B3LYP-D4/C-PCM with no outer waters run on [Sr(C₂H₄O₇P₂)(H₂O)₅]2- in aqueous media, distorted square antiprismatic, singlet, ligand bound by 1 alcohol OH and 2 phosphoryl O, protonated at coordinated alcohol O; ligand, in any protonation state: 1-hydroxyethane-1,1-diphosphonate finished: shortest bond length from Sr to the ligand's phosphoryl O = 2.467 Å, longest bond length from Sr to the ligand's phosphoryl O = 2.579 Å, bond length from Sr to the ligand's alcohol OH = 2.717 Å, distance from Sr to the nearest coordinated water oxygen = 2.614 Å, greatest strontium–oxygen bond length to an aqua ligand = 2.742 Å